{"formula": "germanium disulphide", "sg": "I4̄2d", "xc": "r²SCAN", "εs": 8.0}